| Formula | Space group | System | Method | Volume per atom [Å^3/atom] |
|---|---|---|---|---|
| InGaPSb | Cm | -2.4% uniaxial strain along [001] | PET-OMat-S (machine-learned potential) | 27.8 |